Simulation summary

CaCuOTe (Pmmm) by PW91 (remark: doubtful: it includes the strain energy of another functional's geometry) => ΔH_f -0.72 eV per atom